Cs₄Li₄SeS₃ [Cm] was studied in WC (remark: doubtful: it includes the strain energy of another functional's geometry), where its mixing energy relative to CsLiSe and CsLiS in the Cmcm structure equals 1.159 meV per atom.
Within DFT-HSE06, Cs₂Li₂SeS [P1̄] is found to have a mixing energy relative to CsLiSe and CsLiS in the Cmcm structure of 1.650 meV per atom.